DFT results

crystal  case  theory  remark  ¹¹⁵In isotropic hyperfine coupling constant [MHz]  ¹¹⁵In hyperfine interaction along the principal axis of weakest coupling [MHz]  principal value of A(¹¹⁵In) with the second-largest magnitude [MHz]  strongest principal hyperfine coupling to the indium-115 nucleus [MHz]
a-InGaZnO4 (cooling rate 270 K/ps)  In atom (neighbours O at 2.02, 2.10, 2.13, 2.14 and 2.40 Å; nearest metal Zn at 2.90 Å; 2.48 Å from the defect) at an O vacancy (charge +1; the missing O was bonded to 2 In and 1 Zn; nearest metals Zn at 1.9 Å, In at 2.2 Å, In at 2.5 Å, Zn at 2.8 Å and Zn at 3.1 Å)  DFT (r2SCAN)  not checked against measurements; a learned potential made the glass; this method's Ga and In couplings were 30 to 70% too small in two measured radicals; the isotropic part lacks core polarization; this form is never the stable one in HSE06  50.9  49.5  50.3  53.1